Computed values

According to LDA, wurtzite Al<sub>0.67</sub>Sc<sub>0.33</sub>N in which Mg replaces 2.08% of the cations and O replaces 2.08% of the anions (cell and ions relaxed to zero stress, one Al<sub>31</sub>Sc<sub>16</sub>MgN<sub>47</sub>O SQS cell, single ferroelectric domain) (remark: not checked against measurements) has a second-order elastic constant C11 of 306 GPa, a second-order elastic constant C12 of 159 GPa, a second-order elastic constant C13 of 142 GPa, a second-order elastic constant C33 of 175 GPa and a second-order elastic constant C44 of 102 GPa.

At the one-shot HSE06 on r²SCAN+rVV10 orbitals and geometries level, a substrate-free TiO<sub>2</sub> film (tetragonal rutile, P42/mnm) with (001) orientation and 10 layers of cations (2×2 surface unit cell, area 84 Å², NH<sub>3</sub> adsorbed on both sides, 2 on each) (remark: not checked against measurements; these methods wrongly put other TiO2 phases below rutile) shows an E − E(bulk P42/mnm rutile + free NH<sub>3</sub>) at 0 K of 231.4 meV per cation.

At the r²SCAN+rVV10 level, a surface Ru atom (bonded to 6 Al and 4 Ru, and to Cl and Ga of the adsorbate; 0.2 Å above the adsorbate-free surface's top heavy atom) beside reacted GaCl3 (split into ClGa (on Ru) and 2 × Cl (on Al and Ru)) on bare RuAl(110) surface (1.00 nm⁻² coverage) (remark: other products may be lower) shows a shortest Ru-Al bond distance of 2.57 Å, a Ru-Al bond length (max) of 2.70 Å, a lower end of the Ru–Ru bond-length range of 2.88 Å, a max. Ru-Ru bond distance of 3.13 Å, a Ru–Cl bond length to the adsorbate of 2.47 Å and a Ru–Ga bond length to the adsorbate of 2.51 Å.

At the ωB97M-V/SMD//B3LYP-D4 with 12 explicit outer waters level, the loss of H⁺ from [ZnF<sub>3</sub>(H<sub>2</sub>O)<sub>2</sub>]⁻ to give [ZnF<sub>3</sub>(OH)(H<sub>2</sub>O)]²⁻ in aqueous solution (remark: this method missed its lab check; the method's mean absolute error on like measurements is 1.6 log units) shows a pK_a at 25 °C of 10.5 and a standard Gibbs free energy change for the reaction at 25 °C of 59.8 kJ mol⁻¹.